Simulation summary

Task: estimate the r2SCAN result for Zr2Pb3O7 (space group I4/mmm).
Answer: volume 15 Å³ per atom

Q: What does Stillinger-Weber (force field) give for Cd6S3SeTe2 (space group P3m1) ((0001)-plane biaxial strain: +4.5%)?
A: The energy relative to the unstrained cell is 34.50 meV/atom and the mean in-plane stress, positive in tension is 4.226 GPa.

Task: estimate the PBE result for MoZrTi2Si4 (space group Pm) (uniaxial [001] strain of -2%).
Answer: energy relative to the unstrained cell 3.205 meV/atom

Task: estimate the rev-vdW-DF2 result for Co2PtSi6 (space group P-3m1).
Answer: density of states within about 0.2 eV of the Fermi level 0.258 states/eV per atom

Task: estimate the PET-MAD-S 1.6+D3(BJ) (machine-learned potential) result for HfSiC2 (space group R3m) ((0001)-plane biaxial strain: -2%).
Answer: volume 13 Å³ per atom

Q: What does r2SCAN give for Heusler Rh2CuSn (space group Fm-3m) (+1.2% biaxial strain in the (001) plane) (remark: without LO-TO splitting)?
A: The highest zone-center phonon frequency is 208 cm⁻¹.

Q: What does rigid-ion Morse (force field) give for TiZrSr2O6 (space group Amm2) (remark: doubtful)?
A: The lowest optical phonon at the zone centre (negative if imaginary) is 93.21 cm⁻¹.

Q: What does PBEsol give for MoW3O12 (space group I4mm) ((001)-plane biaxial strain: +1%) (remark: doubtful)?
A: The energy relative to the unstrained cell is 3.704 meV/atom.